formula	system	theory	remark	free-surface segregation energy from a substitutional site in bulk IrAl (negative if bound), solute on the IrAl fracture surface [eV]
Cu replacing Ir at the metastable variant of the coincidence interface between IrAl(110) and α-quartz SiO$_{2}$(0001) with O termination	one solute atom per 1.27 nm², matched at 10:6 surface cells, rotated by 0°, SiO2 strained by 1.4% and -0.6%	DFT-r2SCAN	not checked against measurements; an idealized interface, with no sites tried inside the SiO2; the partner has distorted; the clean interface may be only metastable; the host has moments that may be an artifact; the conductor would break within itself first; the fracture surfaces are metastable; the bare oxygen-rich face may have a lower form	-2.03